Calculated properties

- rhombohedral YInS2 in R-3m: TM m_h* (harmonic average over directions) 0.303 m_0
- hexagonal BaPb5Sr2Ta4O18 in P-6: r²SCAN m_h* (harmonic average over directions) 1.215 m_0, highest Gamma-point phonon wavenumber of the calculated cell 814.1 cm-1, ΔE_mix vs. P63/m Ba3SrTa2O9 and P63/m Pb3SrTa2O9 -6.414 meV per atom
- monoclinic Mg3ZnSe2Te2 in C2: r²SCAN m_h* (harmonic average over directions) 0.540 m_0, highest Gamma-point phonon wavenumber of the calculated cell 295.2 cm-1, ΔE_mix vs. I-42d Zn2SeTe and I-42d Mg2SeTe 10.17 meV per atom
- Ag2GaAlSe4 in I-4: r²SCAN m_h* (harmonic average over directions) 0.384 m_0
- monoclinic Li2AlIrO4 in P2/m: N12 (remark: doubtful) m_h* (harmonic average over directions) 3.007 m_0
- Ag2ZnSiTe4 in I-42m: HSE m_h* (harmonic average over directions) 0.237 m_0
- monoclinic Ba4SiGeS4Se4 in Pm: r²SCAN m_h* (harmonic average over directions) 0.859 m_0, highest Gamma-point phonon wavenumber of the calculated cell 519.1 cm-1, ΔE_mix vs. P21/m Ba2SiS2Se2 and P21/m Ba2GeS2Se2 0.550 meV per atom
- trigonal SrHfNb2O8 in P-3m1: AM05+U (remark: doubtful) m_h* (harmonic average over directions) 3.158 m_0
- Y3Sc2GaN6 in C2/m: GGA-PBEsol m_h* (harmonic average over directions) 0.422 m_0, Hill-averaged shear modulus G_H 107.8 GPa, Hill-averaged Young's modulus 270.1 GPa, Poisson's ratio (Voigt–Reuss–Hill average) 0.252, polycrystalline longitudinal sound velocity 7.612 km s⁻¹
- rhombohedral SrLaPSe in R3m: TASK m_h* (harmonic average over directions) 0.835 m_0
- rhombohedral Ba4MgTe5 in R-3m: GGA-PBEsol m_h* (harmonic average over directions) 0.402 m_0, Hill-averaged shear modulus G_H 15.96 GPa, Hill-averaged Young's modulus 41.48 GPa, stiffness matrix element C11 50.53 GPa, stiffness matrix element C12 25.02 GPa
- orthorhombic ordered In0.4Ga0.6Sb in Imm2: mTASK m_h* (harmonic average over directions) 0.056 m_0 [lab value: In0.4Ga0.6Sb (alloy, F-43m): hole mass 0.35 m_e (polycrystal, 300 K)]
- LiAg3Ge2O6 in P21: GGA-PBEsol (remark: doubtful: the gap is so narrow that the bands may be inverted) m_h* (harmonic average over directions) 2.176 m_0
- tetragonal K2CaMgAs2 in P-4m2: r²SCAN+rVV10 (remark: doubtful) m_h* (harmonic average over directions) 1.881 m_0
- trigonal CsKRb2Te2 in P-3m1: GGA-PBEsol m_h* (harmonic average over directions) 0.474 m_0, Hill-averaged shear modulus G_H 6.00 GPa, Hill-averaged Young's modulus 15.73 GPa, stiffness matrix element C11 28.54 GPa, stiffness matrix element C12 19.50 GPa
- monoclinic Li2SiSe3 in Cc: GGA-PBEsol (remark: doubtful) m_h* (harmonic average over directions) 0.636 m_0